DFT results

1. C16H11BrO (space group No. 14), at p = 0.5 GPa: HSE06+D3 calculated smallest direct gap 2.704 eV, hole mass (harmonic mean over directions) 3.895 m_e